Computed values

Crystal & Symmetry & Functional & Volume per atom [A^3/atom] \\
\hline
BiTiO3 & No. 2 & r²SCAN+U+rVV10 & 14.6 \\